Simulation summary

Crystal	Space group	System	Theory	Calculated largest E_g near the Fermi energy [eV]	Calculated E_gap (HOMO-LUMO) [eV]	M_tot per cell [Bohr magnetons]	Maximum local spin moment [Bohr magnetons]
Sc₂InN₃	P3̄m1, No. 164	neutral nitrogen self-interstitial, in-plane biaxial strain of +3%, (0001) orientation (pseudocubic {111}), 24-atom simulation cell	r2SCANh	1.277	1.277	1	0.193